With r2SCAN+U, we obtain for orthorhombic Mg$_{2}$VO$_{3}$ (magnesium vanadium oxide) (Immm, orthorhombic) an elastic constant (C44) of 116 GPa, an elastic constant (C55) of 139 GPa and an elastic constant (C66) of 120 GPa.
Calculations on Sc3Zn2Al (Cmmm) with r2SCAN meta-GGA yield an elastic constant (C11) of 163 GPa, an elastic constant (C12) of 7.3 GPa, an elastic constant (C13) of 69.2 GPa, an elastic constant (C22) of 175 GPa, an elastic constant (C23) of 65.0 GPa and an elastic constant (C33) of 113 GPa.
With r2SCAN+U+rVV10, we obtain for triclinic Fe$_{2}$(NH$_{3}$)$_{10}$OCl$_{4}$·8NH$_{3}$ (P$\bar{1}$, triclinic) an elastic constant (C24) of -0.8 GPa, an elastic constant (C25) of 0.4 GPa, an elastic constant (C26) of 2.3 GPa, an elastic constant (C34) of 0.1 GPa, an elastic constant (C35) of 1.1 GPa and an elastic constant (C36) of 1.0 GPa.
With r2SCAN meta-GGA, we obtain for hexagonal Ti$_{5}$Ga$_{3}$S (titanium gallium sulfide) (P6$_{3}$/mcm, hexagonal) an elastic constant (C11) of 270 GPa, an elastic constant (C12) of 74.5 GPa, an elastic constant (C13) of 61.0 GPa, an elastic constant (C33) of 235 GPa and an elastic constant (C44) of 87.4 GPa.
With r2SCAN meta-GGA, we obtain for hexagonal Sc$_{3}$FeAl$_{3}$Si$_{2}$ (scandium iron aluminum silicide) (P$\bar{6}$2m, hexagonal) an elastic constant (C11) of 207 GPa, an elastic constant (C12) of 43.6 GPa, an elastic constant (C13) of 66.6 GPa, an elastic constant (C33) of 202 GPa and an elastic constant (C44) of 107 GPa.
With r2SCAN meta-GGA, we obtain for Ca3RuO6 (R-3) an elastic constant (C15) of 8.8 GPa.
Calculations on orthorhombic intermetallic LuFe$_{6}$Ga$_{6}$ (Immm, orthorhombic) with r2SCAN meta-GGA yield an elastic constant (C11) of 248 GPa, an elastic constant (C12) of 60.9 GPa, an elastic constant (C13) of 88.8 GPa, an elastic constant (C22) of 273 GPa, an elastic constant (C23) of 51.8 GPa and an elastic constant (C33) of 255 GPa.
With r2SCAN meta-GGA, we obtain for rhombohedral MgRuF$_{6}$ (magnesium ruthenium fluoride) (R$\bar{3}$, rhombohedral) an elastic constant (C15) of 1.3 GPa.
Calculations on triclinic Rb$_{2}$Co(H$_{2}$P$_{2}$O$_{7}$)$_{2}$·2H$_{2}$O (P$\bar{1}$, triclinic) with r2SCAN+U yield an elastic constant (C24) of 3.0 GPa, an elastic constant (C25) of 3.5 GPa, an elastic constant (C26) of -3.7 GPa, an elastic constant (C34) of 5.3 GPa, an elastic constant (C35) of 4.9 GPa and an elastic constant (C36) of 2.0 GPa.
With r2SCAN meta-GGA, we obtain for orthorhombic La$_{4}$Al$_{5}$Br$_{2}$ (lanthanum aluminum bromide) (Cmmm, orthorhombic) an elastic constant (C11) of 78.9 GPa, an elastic constant (C12) of 16.3 GPa, an elastic constant (C13) of 40.5 GPa, an elastic constant (C22) of 133 GPa, an elastic constant (C23) of 16.2 GPa and an elastic constant (C33) of 95.2 GPa.
With r2SCAN+rVV10, we obtain for rhombohedral PtP$_{2}$S$_{6}$ (R3, rhombohedral) an elastic constant (C11) of 119 GPa, an elastic constant (C12) of 30.6 GPa, an elastic constant (C13) of 5.7 GPa, an elastic constant (C33) of 32.1 GPa, an elastic constant (C44) of 6.1 GPa and an elastic constant (C14) of -0.3 GPa.
With r2SCAN meta-GGA, we obtain for HfNiGe (Pnma) an elastic constant (C44) of 101 GPa, an elastic constant (C55) of 96.0 GPa and an elastic constant (C66) of 118 GPa.
With r2SCAN meta-GGA, we obtain for orthorhombic calcium selenate (Cmcm, orthorhombic) an elastic constant (C44) of 39.3 GPa, an elastic constant (C55) of 8.8 GPa and an elastic constant (C66) of 25.8 GPa.
Calculations on rhombohedral MnPt$_{3}$Sb$_{8}$ (manganese platinum antimonide) (R$\bar{3}$, rhombohedral) with r2SCAN meta-GGA yield an elastic constant (C15) of 0.1 GPa.
Calculations on monoclinic La$_{6}$SiSb$_{2}$S$_{3}$ (C2/m, monoclinic) with r2SCAN+rVV10 yield an elastic constant (C44) of 67.1 GPa, an elastic constant (C55) of 30.0 GPa, an elastic constant (C66) of 29.6 GPa, an elastic constant (C15) of 18.7 GPa, an elastic constant (C25) of -8.5 GPa and an elastic constant (C35) of -5.2 GPa.
Calculations on La3SbAsO (P21/m) with r2SCAN+rVV10 yield an elastic constant (C11) of 90.1 GPa, an elastic constant (C12) of 51.6 GPa, an elastic constant (C13) of 25.6 GPa, an elastic constant (C22) of 118 GPa, an elastic constant (C23) of 22.1 GPa and an elastic constant (C33) of 104 GPa.